First-principles data

1. Hf₂ZrSe₄S₂, sheet: HSE06@PBE ionization potential (IP) 6.07 eV
2. SnPtS2Se2 [Pm], sheet, 1 layer: DFT-LDA (remark: doubtful) ionization potential (IP) 5.60 eV
3. 3C-silicon carbide [F4̄3m], (110) surface, H-terminated 6.2 Å slab: HSE06@PBE ionization potential (IP) 5.77 eV
4. Ga₂AsI [Cm], sheet, thickness 1 layer: rVV10 ionization potential (IP) 4.94 eV
5. ordered Ga₀.₅Al₀.₅N [P4/mmm], (110) surface, 6.2 Å slab: DFT (PBEsol) ionization potential (IP) 4.35 eV
6. In₂AlN₃ [Cmc2₁], (100) surface, 15.4 Å slab: DFT (PBE) ionization potential (IP) 5.17 eV
7. AgCuGeSe₃ [Cm], (010) surface, 4.1 Å slab: PBE+D3 ionization potential (IP) 4.80 eV
8. W₂MoS₄Se₂, neutral Se antisite on the W site (SeW) (next to 4 S and 2 Se) in a sheet, 27-site supercell: DFT (PBEsol) (remark: doubtful) ionization potential (IP) 5.25 eV